DFT results

Cd₅HgS₃Se₃ in Cm, #8 by GGA-PBEsol → heat of formation -0.5 eV atom⁻¹